Calculated properties

PBEsol+U gives tetragonal Cu$_2$ZnSnSe$_4$ in I-42m (-2.4% uniaxial strain along [110]) a strain-induced change in total energy of 3.059 meV per atom and a uniaxial stress (+ tensile, − compressive) of -1.802 GPa.
PET-OMat-S+D3(BJ) (machine-learned potential) gives Y2In2Se5S in Cm (-1.5% uniaxial strain along [001]) (remark: without LO-TO splitting) a highest-frequency Γ mode without LO–TO splitting of 285 cm-1.
MS0 gives rhombohedral ordered Cd$_{0.6}$Hg$_{0.4}$S in R3m (-3% uniaxial strain along [0001]) a V/N of 25.5 Å3/atom.
mBEEF predicts that trigonal LaScCN$_2$O$_2$ in P3m1 has a V/N of 14.2 Å3/atom.
PBEsol gives trigonal Ta$_2$TiSi$_2$C$_5$ in P3m1 (-4.5% biaxial strain in the (11-20) plane) a density of states within about 0.2 eV of the Fermi energy of 0.244 states/eV per atom, a strain-induced change in total energy of 53.42 meV per atom and a direction-averaged in-plane stress σ$_{ip}$ (positive for tension) of -13.40 GPa.
PET-OMAD-S (machine-learned potential) gives tetragonal Ca$_3$AlN$_3$ in P4/mmm (+2% uniaxial strain along [001]) a strain-induced change in total energy of 3.277 meV per atom and a uniaxial stress (+ tensile, − compressive) of 3.237 GPa.
PET-MAD-S 1.6 (machine-learned potential) predicts that tetragonal Ta$_2$Zr$_2$GeSi in P4mm has a formation energy of -0.32 eV atom⁻¹.
r2SCAN predicts that orthorhombic CdZnHg$_2$STe$_3$ in Amm2 (remark: doubtful: the gap is so narrow that the bands may be inverted) has a reciprocal of the direction-averaged inverse hole effective mass of 0.076 m_0.